First-principles data

Within r²SCAN, SrY3Mg4 (P4/mmm) (on the lattice of SrCa3Mg4) is found to have a DOS within ~0.2 eV of EF of 1.042 states/eV per atom, a Voigt–Reuss–Hill shear modulus of 18.49 GPa, an E_Hill of 44.72 GPa, a C11 of 60.34 GPa, a C12 of -2.71 GPa and a C13 of 19.69 GPa.
Within DFT-LDA, Ga2Tl2SeTe3 (#42) (remark: doubtful: it includes the strain energy of another functional's geometry) is found to have an E_form of -0.37 eV per atom.
Ni4CrY (#216) was studied in r2SCAN+rVV10, where its calculated energy gap equals 0.00 eV.
Ag4Mo (#87) (on the lattice of MoPd4) was studied in DFT-LDA, where its DOS within ~0.2 eV of EF equals 1.131 states/eV per atom.
Within r²SCAN, Mo3NbTi2 (#166) is found to have an incompressibility of 188 GPa.
Within MACE-MPA-0 (machine-learned potential), Ta5PbC3Ge3 (#156) (remark: doubtful: it relaxed to a cell whose proportions differ from the given one's by over 8%) is found to have an E_form of 0.13 eV per atom.
Within PET-OMat-S (machine-learned potential), AgRu9Fe2 (#123) is found to have an incompressibility of 235 GPa.
SnInAg6 (#187) was studied in GGA-PBEsol (remark: doubtful: two programs disagree under PBEsol), where its index of refraction at 193 nm equals 1.020.